DFT results

- TaW5Mo4 (P4/mmm): PBEsol lowest optical phonon at the zone centre (negative if imaginary) 57.76 cm⁻¹
- NbWGe₄ (C2/m, monoclinic): MACE-MPA-0 (machine-learned potential) lowest optical phonon at the zone centre (negative if imaginary) 113.2 cm⁻¹
- CdCoOS (P4/nmm, tetragonal): r2SCAN (remark: doubtful) lowest optical phonon at the zone centre (negative if imaginary) -751.3 cm⁻¹
- LaRhNiGa₂ (P4/nmm, tetragonal): MACE-MPA-0 (machine-learned potential) lowest optical phonon at the zone centre (negative if imaginary) 54.66 cm⁻¹
- MgRuIrGe (F4̄3m, cubic): PBEsol lowest optical phonon at the zone centre (negative if imaginary) 154.0 cm⁻¹
- GaB2P2Sb (P3m1): PET-MAD-S 1.6 (machine-learned potential) lowest optical phonon at the zone centre (negative if imaginary) 88.83 cm⁻¹
- TaMoS₂Te₂ (Pm, monoclinic): rVV10 lowest optical phonon at the zone centre (negative if imaginary) 18.46 cm⁻¹
- Sc3CoZn2 (P4/mmm): PBEsol lowest optical phonon at the zone centre (negative if imaginary) 98.68 cm⁻¹
- Zn₃Se₂Te (Cc, monoclinic): Stillinger-Weber (force field) lowest optical phonon at the zone centre (negative if imaginary) 78.08 cm⁻¹
- NbW₂Mo (Immm, orthorhombic): MACE-MPA-0 (machine-learned potential) lowest optical phonon at the zone centre (negative if imaginary) 154.9 cm⁻¹
- Sc₄RuPd₃ (P4/mmm, tetragonal): PBEsol lowest optical phonon at the zone centre (negative if imaginary) 65.01 cm⁻¹
- Y2ScRh3 (P4/mmm): PET-MAD-S 1.6 (machine-learned potential) lowest optical phonon at the zone centre (negative if imaginary) 72.37 cm⁻¹
- Hf2NbWC4 (C2/m): PBEsol lowest optical phonon at the zone centre (negative if imaginary) 105.3 cm⁻¹
- WMo₂Se₃Te₃ (Cm, monoclinic): PET-OMat-S+D3(BJ) (machine-learned potential) lowest optical phonon at the zone centre (negative if imaginary) 74.31 cm⁻¹
- ScTiIr (P6̄2m, hexagonal): PBEsol lowest optical phonon at the zone centre (negative if imaginary) 67.97 cm⁻¹
- Mg₃Pt₂PdGa₃ (P6̄2m, hexagonal): SevenNet-0 (machine-learned potential) (remark: doubtful: it relaxed to a cell whose proportions differ from the given one's by over 8%) lowest optical phonon at the zone centre (negative if imaginary) 69.03 cm⁻¹